| Formula | Space group | Method | Formation energy [eV/atom] |
|---|---|---|---|
| Y₃Tl | Pm3̄m, no. 221 | r²SCAN | -0.24 |
| SrGe₂P₂ | R3̄m, no. 166 | r2SCAN+rVV10 | -0.47 |